Computed values

* SnGaPd2 (Pmn21): r2SCAN average volume per atom 17.6 Å³/atom